Computed values

WSi2 (I4/mmm), Ge migration by the interstitial mechanism / r2SCAN / Ge magnetic moment in the lowest-energy configuration 0 μB / defect relaxation volume in the ground state 21.4 Å3 / closest Ge-W contact in the lowest-energy structure 2.63 Å / closest Ge-Si contact in the lowest-energy structure 2.63 Å